Computed values

When TaWCo3Ni3 in Amm2 is calculated with optB88-vdW (remark: doubtful: it includes the strain energy of another functional's geometry), the E_form is -0.21 eV per atom. When Ti4CN3 in Cmmm is calculated with MS0, the E_form is -1.62 eV per atom. We ran LDA on B2Sb3N4P in I-4m2 and found that its E_form is 0.16 eV per atom. When CuC2N3 (copper(I) dicyanamide) in Pnma is calculated with PBEsol, the E_form is 0.33 eV per atom. When RhCo2Cu2Al5 in C2/m is calculated with r2SCAN, the E_form is -0.41 eV per atom. When AuRhO2 in R-3m is calculated with r2SCAN (remark: doubtful: two programs disagree under PBEsol), the E_form is -0.69 eV per atom. We ran MACE-MPA-0 (machine-learned potential) on TiW2MoCo8 in P3m1 and found that its E_form is -0.06 eV per atom. We ran PBEsol on AlNbO4 (aluminum niobate) in P2_12_12 and found that its E_form is -2.87 eV per atom.